Calculated properties

* amorphous-phase ZrSiO4, reaction Si-O + NH3 → Si-NH2 + H-O of one molecule with one Si-O bond, at one 1.68 Å bond picked for a low product, with the attacked Si bonded to 4 O, and the leaving O to 1 Si and 2 Zr at angles of 101° and 129° to the bond: transition-state theory on r²SCAN+rVV10 (remark: not checked against measurements; a learned potential made the glass; other bonds change too; may be several orders of magnitude too high; the search is unsure in glasses with a metal; includes the molecule's move from another atom, where it may react more easily; no tunnelling or back reaction) log10 of the rate constant in s⁻¹ (once the molecule is beside the bond, 25 °C) -29.8
* amorphous-phase La2Si2O7, reaction La-O + H2S → La-SH + H-O of one molecule with one La-O bond, at one 2.41 Å bond picked for a low transition state, with the attacked La bonded to 7 O, and the leaving O to 1 Si and 2 La at angles of 97° and 121° to the bond: transition-state theory on r²SCAN+rVV10 (remark: not checked against measurements; a learned potential made the glass; other bonds change too; may be several orders of magnitude too high; the search is unsure in glasses with a metal; includes the molecule's move from another atom, where it may react more easily; the attacked bond doesn't fully break; no tunnelling or back reaction) log10 of the rate constant in s⁻¹ (once the molecule is beside the bond, 25 °C) 11.7
* carbon diffusion toward the stepped Ru(10-15) surface from below, 1.0 C atoms/nm², from its most stable site 2.15 to 4.3 Å deep to that up to 2.15 Å deep: RPBE + harmonic transition-state theory on rescaled rev-vdW-DF2 geometries and vibrations (remark: the same calculation in rev-vdW-DF2 missed its lab check) log10 of the rate constant in s⁻¹ (200 °C) -3.1, log10 of the rate constant in s⁻¹ (300 °C) -0.3, log10 of the rate constant in s⁻¹ (400 °C) 1.7
* silicon-rich hydrogenated amorphous silicon nitride (SiN:H) with 13% H (modelled as Si52N56H16), reaction Si-N + HCl → Si-Cl + H-N of one molecule with one Si-N bond, at one 1.76 Å bond picked for a low product, with the attacked Si bonded to 1 H, 2 N and 1 Si, and the leaving N to 3 Si at angles of 119° and 125° to the bond: transition-state theory on r²SCAN+rVV10 (remark: not checked against measurements; the glass is a bond-switching model; may be several orders of magnitude too high; the highest of 2 saddles; leaves out any barrier to the bond's final parting; a higher saddle may lie on the way; no tunnelling or back reaction) log10 of the rate constant in s⁻¹ (once the molecule is beside the bond, 25 °C) -5.9, log10 of the rate per bond in s⁻¹ (in equilibrium with the gas at 1 bar, 25 °C) -7.2